Simulation summary

1. N1 Pa1 Se1 (P4/nmm): r2SCAN+rVV10 ρ 10.24 g/cm³, cohesive energy (E_coh) 6.85 eV per atom, density of states at the Fermi level 0.009 per eV per atom
2. Cr1 Mn1 O4 (I41md): r²SCAN ρ 5.08 g/cm³, signed distance to the hull of all other phases (positive above) 17 meV per atom, cohesive energy (E_coh) 5.09 eV per atom, density of states at the Fermi level 0.14 per eV per atom
3. Al2 Li3 Na3 P4 (Pmm2): r²SCAN ρ 2.08 g/cm³, signed distance to the hull of all other phases (positive above) 61 meV per atom, cohesive energy (E_coh) 3.13 eV per atom
4. 2H-WSeS: r2SCAN+rVV10 ρ 8.45 g/cm³, signed distance to the hull of all other phases (positive above) 7 meV per atom, cohesive energy (E_coh) 5.46 eV per atom
5. orthorhombic MgSiN2 (Pna21): r²SCAN ρ 3.15 g/cm³, signed distance to the hull of all other phases (positive above) -215 meV per atom, cohesive energy (E_coh) 5.36 eV per atom; vs experiment: density = 3.12 g/cm³ (X-ray density, X-ray powder diffraction)
6. Be1 K4 Sb2 (R-3m): r2SCAN+rVV10 ρ 2.44 g/cm³, signed distance to the hull of all other phases (positive above) 0 meV per atom, cohesive energy (E_coh) 2.36 eV per atom
7. Ba2 O6 Pa1 Y1 (Fm-3m): r²SCAN ρ 6.73 g/cm³, signed distance to the hull of all other phases (positive above) 33 meV per atom, cohesive energy (E_coh) 6.77 eV per atom
8. Na2W5O16 (Fmm2): r²SCAN ρ 6.89 g/cm³, signed distance to the hull of all other phases (positive above) 46 meV per atom, cohesive energy (E_coh) 6.09 eV per atom